Q: What does the study of adsorption in BEEF-vdW (on RPBE's structures) give for the (10-12) surface of ZrAgZn (space group P63/mmc)?
A: The standard deviation of the hydrogen adsorption energy over the BEEF-vdW ensemble is 0.06 eV, the BEEF-vdW uncertainty in the adsorption energy of CO is 0.23 eV and the Bayesian error estimate (BEEF-vdW) for the difference in hydrogen and CO adsorption energies is 0.21 eV.

Task: estimate the the study of adsorption in BEEF-vdW (on RPBE's structures) result for a Nb3S4(10-10) slab (space group P63/m).
Answer: standard deviation of the hydrogen adsorption energy over the BEEF-vdW ensemble 0.09 eV, standard deviation of the nitrogen adsorption energy over the BEEF-vdW ensemble 0.18 eV and BEEF-vdW ensemble standard deviation of E_ads(H) − E_ads(N) 0.16 eV